A C dangling bond (backed by three Si) (charge 0; spin moment 1 μB; 0.4 Å into the 4H-SiC from the interface; nearest its centre are C at 0.0 Å, Si at 1.8 Å and Si at 1.8 Å) in a stack of SiO2 on 4H-SiC(1-100) was studied in PBEsol on HSE06 geometries (remark: atoms' shifts narrowly missed their lab check; one small model of the interface), where its initial-state C 1s binding-energy shift caused by the defect (one atom 0.0 Å from the defect's centre) equals 0.51 eV, its initial-state Si 2p binding-energy shift caused by the defect (mean over 2 atoms 1.8 Å from the defect's centre) equals -0.06 eV, its initial-state Si 2p binding-energy shift caused by the defect (one atom 1.9 Å from the defect's centre) equals -0.05 eV, its initial-state O 1s binding-energy shift caused by the defect (one atom 2.9 Å from the defect's centre) equals 0.02 eV, its initial-state C 1s binding-energy shift caused by the defect (one atom 2.9 Å from the defect's centre, the lower in value of 2 sorts there) equals 0.00 eV and its initial-state C 1s binding-energy shift caused by the defect (one atom 2.9 Å from the defect's centre, the higher in value of 2 sorts there) equals 0.07 eV.